K₃GaP₂ in C2/c / GGA-PBEsol (remark: doubtful) / orientationally averaged effective hole mass (harmonic average) 2.090 m_e
HgZn2Te3 in Cc / r2SCAN meta-GGA / orientationally averaged effective hole mass (harmonic average) 0.162 m_e
Cu₂ZnCl₄ in I-42m / r2SCAN meta-GGA / orientationally averaged effective hole mass (harmonic average) 1.982 m_e
PbZn3S4 in R3m / GGA-PBEsol / orientationally averaged effective hole mass (harmonic average) 0.585 m_e
HgCN₂ in P2₁/c, at 4 GPa / optB88-vdW / orientationally averaged effective hole mass (harmonic average) 1.449 m_e
BaSr₃SeTe₃ in Amm2, +2% biaxial strain in the (010) plane, other dimensions held / mTASK / orientationally averaged effective hole mass (harmonic average) 0.575 m_e
RbCl₂ in I4/mmm, +3% biaxial strain in the (110) plane / GGA-PBEsol (remark: doubtful: two programs disagree under PBEsol) / orientationally averaged effective hole mass (harmonic average) 2.319 m_e
In2Al4As3P3 in P3m1, -0.75% biaxial strain in the (0001) plane / optPBE-vdW / orientationally averaged effective hole mass (harmonic average) 0.260 m_e